According to r2SCAN+rVV10, SrAg₂PbCl₆ (R3̄) has a formation enthalpy of -1.5 eV atom⁻¹.